Calculated properties

## a-InGaZnO4 at a low density of 5.53 g/cm³, In atom (with a share of the trapped electrons; neighbours O at 2.14, 2.16 and 2.18 Å; nearest metal Zn at 2.54 Å; 2.04 Å from the defect) at an O vacancy holding one H (charge -1; as H on metal; the missing O was bonded to 2 In, 1 Ga and 1 Zn; nearest metals Zn at 1.6 Å, In at 2.0 Å, In at 2.7 Å, Ga at 3.3 Å and Zn at 3.4 Å)
r2SCAN meta-GGA results
remark: not checked against measurements; a learned potential made the glass; metals trap two of the electrons, and in HSE06 such forms are almost never as stable as charge +1; includes a lasting rearrangement of the glass; without the cell's charged background, about 0.2 eV higher per unit of positive charge; with the core hole its sign may differ
initial-state contribution to the In 1s binding energy shift from the average over In atoms in the defect-free film: 0.03 eV
initial-state In 1s core-level shift (CLS) from the same atom's binding energy in the pristine structure: -0.17 eV